Calculated properties

Compound	Space group	System	Functional	Remark	Result
hexagonal Zr3MnAl3Si2	#189	neutral Mn_Si, calculated in a cell of 27 atoms	r²SCAN	-	mean density of states in a window of roughly ±0.4 eV centred on E_F 0.623 states/eV per atom
Ag3Zn3In	P63/m	neutral Ag vacancy, 28-atom cell	SG4	-	mean density of states in a window of roughly ±0.4 eV centred on E_F 0.269 states/eV per atom
triclinic TaWS3Te	#1	neutral Te_Ta (6-fold site), calculated in a cell of 24 atoms	LDA	-	mean density of states in a window of roughly ±0.4 eV centred on E_F 0.395 states/eV per atom
skutterudite LaPt4Ge12	-	-	OFR2	-	mean density of states in a window of roughly ±0.4 eV centred on E_F 0.469 states/eV per atom
cubic PdAl2	#225	Co_Pd, 1/8 substitution	AM05	-	mean density of states in a window of roughly ±0.4 eV centred on E_F 0.421 states/eV per atom
tetragonal TiAl2	#141	Mg_Ti, 5% Mg doping	HSE06	-	mean density of states in a window of roughly ±0.4 eV centred on E_F 0.322 states/eV per atom
hexagonal LaYSc6	#187	neutral La_Sc (site 2 of 2), calculated in a cell of 24 atoms	MS0	-	mean density of states in a window of roughly ±0.4 eV centred on E_F 1.509 states/eV per atom
AuIn2	Fm-3m	Ni substituting for In, 1 in 16	r²SCAN	-	mean density of states in a window of roughly ±0.4 eV centred on E_F 0.416 states/eV per atom
Pt2NiCu9	P-3m1	-	HSE06	-	mean density of states in a window of roughly ±0.4 eV centred on E_F 0.282 states/eV per atom
orthorhombic Ba3Ge2Si2	#71	neutral Ge_i, calculated in a cell of 35 atoms	r²SCAN	-	mean density of states in a window of roughly ±0.4 eV centred on E_F 0.416 states/eV per atom
MnV2O4	I41/amd	Pb substituting for V, 1 in 8	PBEsol	not the ground state; doubtful: the cell isn't fully relaxed	mean density of states in a window of roughly ±0.4 eV centred on E_F 0.668 states/eV per atom; spin polarisation near the Fermi level 60.71 %; total magnetic moment per cell 32.31 Bohr magnetons; largest local spin magnetic moment μ_spin 3.979 Bohr magnetons
monoclinic IrNi7GeSi7	#6	-	rMS-RPBEl	-	mean density of states in a window of roughly ±0.4 eV centred on E_F 0.271 states/eV per atom
trigonal ordered TaW0.5Mo0.5Se4	#156	Sb_Ta (site 2 of 2), 1/6 substitution	HSE06+D3(BJ)	-	mean density of states in a window of roughly ±0.4 eV centred on E_F 0.256 states/eV per atom
monoclinic Sr2Ru3O8	#12	neutral V_Ru (site 1 of 2), calculated in a cell of 26 atoms	r2SCAN+rVV10	-	mean density of states in a window of roughly ±0.4 eV centred on E_F 0.345 states/eV per atom; spin polarisation near the Fermi level 31.35 %; total magnetic moment per cell 8.001 Bohr magnetons; largest local spin magnetic moment μ_spin 1.743 Bohr magnetons
tetragonal Sc2TiZnN	#123	-	PBEsol	-	mean density of states in a window of roughly ±0.4 eV centred on E_F 0.593 states/eV per atom
tetragonal SrRh4P3	#123	Se_P (4-fold site), 1/12 substitution	r²SCAN	-	mean density of states in a window of roughly ±0.4 eV centred on E_F 0.366 states/eV per atom
monoclinic Hf2TiN3	#11	-	MS-PBEl	-	mean density of states in a window of roughly ±0.4 eV centred on E_F 0.350 states/eV per atom
orthorhombic MoVS3Se	#25	Bi_S (site 2 of 3), 1/12 substitution	optB86b-vdW	-	mean density of states in a window of roughly ±0.4 eV centred on E_F 0.544 states/eV per atom
NbMoS3Se	P1	-	GFN1-xTB (tight binding)	-	mean density of states in a window of roughly ±0.4 eV centred on E_F 0.645 states/eV per atom
tetragonal CrCuAl2	#123	neutral Al_Cr, calculated in a cell of 32 atoms	r2SCAN+rVV10	-	mean density of states in a window of roughly ±0.4 eV centred on E_F 0.424 states/eV per atom; spin polarisation near the Fermi level 7.35 %; total magnetic moment per cell 18.28 Bohr magnetons; largest local spin magnetic moment μ_spin 2.762 Bohr magnetons
orthorhombic MgYCu	#57	-	HSE06	-	mean density of states in a window of roughly ±0.4 eV centred on E_F 0.534 states/eV per atom
tetragonal Nb2VO6	#136	neutral Vac_Nb, calculated in a cell of 36 atoms	r²SCAN	not the ground state	mean density of states in a window of roughly ±0.4 eV centred on E_F 0.182 states/eV per atom; spin polarisation near the Fermi level 96.01 %; total magnetic moment per cell 7 Bohr magnetons; largest local spin magnetic moment μ_spin 1.604 Bohr magnetons
orthorhombic Mo3ReS6Se2	#25	neutral S_Se, calculated in a cell of 24 atoms	LDA	doubtful: the cells may differ in a second way, such as a distortion that only some of them made, so their differences needn't come from the stated change	mean density of states in a window of roughly ±0.4 eV centred on E_F 0.192 states/eV per atom
PuGe3	Pm-3m	Si substituting for Ge, 8.33% Si	PBEsol	not the ground state	mean density of states in a window of roughly ±0.4 eV centred on E_F 1.466 states/eV per atom; spin polarisation near the Fermi level 61.66 %; total magnetic moment per cell 19.46 Bohr magnetons; largest local spin magnetic moment μ_spin 4.566 Bohr magnetons